Computed values

When tetragonal Co4Sc5Si10 in #127 is calculated with DFT (r2SCAN) (remark: metallic, and in good metals electrons carry most of the heat), the κ_e at 300 K (Wiedemann–Franz, PBEsol) is 10 W m⁻¹ K⁻¹, the K/μ is 1.75, the longitudinal elastic wave velocity (v_l) is 7.46 km s⁻¹, the shear wave velocity is 4.24 km s⁻¹, the average sound speed v_avg is 4.72 km s⁻¹, the T_D is 573 K and the lower limit of lattice thermal conductivity is 1.5 W m⁻¹ K⁻¹.
When hexagonal Cu4Zr3Si2 in #189 is calculated with DFT (r2SCAN) (remark: metallic, and in good metals electrons carry most of the heat), the carrier thermal conductivity at 300 K according to the Wiedemann–Franz law is 9.7 W m⁻¹ K⁻¹, the K/μ is 1.79, the longitudinal elastic wave velocity (v_l) is 6.12 km s⁻¹, the shear wave velocity is 3.46 km s⁻¹, the average sound speed v_avg is 3.85 km s⁻¹, the T_D is 460 K and the lower limit of lattice thermal conductivity is 1.2 W m⁻¹ K⁻¹.